| Compound | Space group | Functional | Remark | Result |
|---|---|---|---|---|
| fcc Cu(111)/hexagonal Nd<sub>2</sub>O<sub>3</sub>(0001) stack | - | r²SCAN+rVV10 with HSE06 band edges | this method failed a lab check: a barrier's change between two metals on one substrate; 4f levels left out | electron barrier 1.82 eV; hole barrier 3.45 eV |
| Ta(110) in contact with CaTiO<sub>3</sub>(100) | - | r²SCAN+rVV10 with HSE06 band edges | - | electron barrier 0.0157 eV |
| P-62m Pd2Si(10-10) on Fm-3m YSb(100) | - | r²SCAN+rVV10 | - | work of separation 1.77 J/m²; shortest distance across 2.65 Å; contact potential 0.667 eV |
| cubic BaSe(100)/orthorhombic TlF<sub>3</sub>(010) | - | r²SCAN+rVV10 with HSE06 band edges | - | valence offset (film less substrate) 3.77 eV; conduction offset (film less substrate) 3.19 eV |
| CaSi2 on Ge(110) | - | r²SCAN with HSE06 band edges | - | electron barrier 0.802 eV; hole barrier -0.150 eV |
| fluorite-type HgF<sub>2</sub>(111)/rhombohedral RbErS<sub>2</sub>(0001) | - | r²SCAN+rVV10 | - | work of separation 0.698 J/m²; shortest distance across 2.84 Å; interface dipole 4.35 eV |
| rhombohedral MoS<sub>2</sub>(0001)/hexagonal YCuO<sub>2</sub>(11-20) | - | r²SCAN+rVV10 | - | work of separation 0.497 J/m²; shortest distance across 2.93 Å; interface dipole 0.598 eV |
| fcc Rh(110)/trigonal Si<sub>3</sub>N<sub>4</sub>(10-10) | - | r²SCAN+rVV10 | this method failed a lab check: work of separation | work of separation 3.06 J/m² |
| orthorhombic MoP<sub>2</sub>(010)/cubic MgAg(110) | - | r²SCAN+rVV10 | - | work of separation 1.45 J/m²; shortest distance across 2.43 Å; contact potential 0.801 eV |
| hexagonal Nb<sub>5</sub>N<sub>6</sub>(10-10)/cubic Nb<sub>3</sub>Al<sub>2</sub>C(100) | - | r²SCAN+rVV10 | - | work of separation 3.87 J/m²; shortest distance across 1.93 Å; contact potential -0.548 eV |
| rhombohedral NiTiO<sub>3</sub>(0001)/trigonal BaMg<sub>2</sub>Bi<sub>2</sub>(0001) | - | r²SCAN+rVV10 | - | work of separation 2.11 J/m²; shortest distance across 2.10 Å; interface dipole -0.536 eV |
| Rh(111) in contact with MgF<sub>2</sub>(110) | - | r²SCAN+rVV10 | this method failed a lab check: a work of adhesion's change between two substrates | work of separation 0.640 J/m²; work of adhesion (at most twice the metal's surface energy) 0.644 J/m²; contact angle 139 degrees |
| Ia-3 Sc2O3(100) on F-43m SiC(100) | - | r²SCAN+rVV10 with HSE06 band edges | - | valence offset (film less substrate) -1.12 eV; conduction offset (film less substrate) 2.34 eV |
| CaCu<sub>6</sub>Ge<sub>2</sub>(010) surface | Cmcm, #63 | r²SCAN | - | surface energy 1.00 J/m² |
| fcc Rh(100)/L12 NbRh<sub>3</sub>(100), coincidence cell 2 | - | r²SCAN+rVV10 | - | work of separation 6.68 J/m²; shortest distance across 2.70 Å; contact potential 0.249 eV |
| rutile IrO<sub>2</sub>(100)/orthorhombic AlGaN<sub>2</sub>(100) [wurtzite (11-20)] stack | - | r²SCAN+rVV10 with HSE06 band edges | this method failed a lab check: a barrier's change between two metals on one substrate | electron barrier 2.22 eV; hole barrier 2.16 eV |